Calculated properties

formula & space group & method & remark & formation energy referenced to the R-3c phases of LaAlO3 and LaGaO3 [meV/atom] \\
\hline
ordered LaAl0.5Ga0.5O3 & No. 148 & hybrid DFT (HSE06) & doubtful: the cell and its end members may not have kept one structure & 3.739 \\